Q: What does r2SCAN+rVV10//rev-vdW-DF2 give for the reaction CH2CH(CH)O* + O* → CH2CH(C)O* + OH* on Mo(321) (remark: not checked against measurements)?
A: The ΔE$_{r}$ (each adsorbed species calculated separately) is 0.05 eV.